First-principles data

MoCsH$_2$Br$_8$ in P$\bar{1}$ by r2SCAN+U+rVV10 -> mean local plus induced spin moment per Mo atom 1 Bohr magnetons